Simulation summary

Ag2BiO3 [Pnn2], (102) surface by r2SCAN+rVV10 (remark: may be polar) → E_surf 0.82 J/m^2